Simulation summary

compound; system; theory; remark; segregation energy from the film's middle (negative if favorable) [eV per La]
free-standing HfO2 slab (parent phase: monoclinic P21/c, orientation: (-111), cation layers: 6); p(2×1), clean surfaces, 2 La on Hf sites plus 1 O vacancy per 87 Å², dopants one cation layer below the surface; LDA on r2SCAN+rVV10 geometries; the same calculation in r2SCAN+rVV10 missed its lab check; -0.213
Pca2_1 ZrO2 (111) slab in vacuum (6 cation layers); polar axis along c, 1×2 supercell (92 Å²) with 2 OH⁻ adsorbed on the positive surface and 2 H⁺ on the negative surface, 2 La substituting for Zr and 1 oxygen vacancy, dopants in the outermost cation layer of the positive polar surface; r2SCAN on r2SCAN+rVV10 geometries; the same calculation in r2SCAN+rVV10 missed its lab check; -2.026